Computed values

InLiO7P2 (#4)
functional: r²SCAN shifted to the HSE06 gap
refractive index at long wavelengths: 1.59
electronic permittivity: 2.54
refractive index at 589 nm: 1.61
birefringence at long wavelengths: 0.017
birefringence at 589 nm: 0.018
Abbe number: 73

Nb2PZr (#63)
functional: r2SCAN
shear modulus: 95.4 GPa
Young's modulus: 242 GPa
Poisson ratio: 0.27
density: 7.22 g/cm³
hydrostatic bulk modulus: 172 GPa
universal anisotropy index: 0.07

AsFe2Te3 (#6)
functional: r2SCAN
shear modulus: 69.3 GPa
Young's modulus: 162 GPa
Poisson ratio: 0.17
density: 7.76 g/cm³
hydrostatic bulk modulus: 79.6 GPa
universal anisotropy index: 0.42

Ni5Rh6Ru (#65)
functional: r2SCAN
states at the Fermi level per eV per atom of its element (Ni 3d): 0.90
states at the Fermi level per eV per atom of its element (Ru 4d): 0.93
states at the Fermi level per eV per atom of its element (Rh 4d): 0.98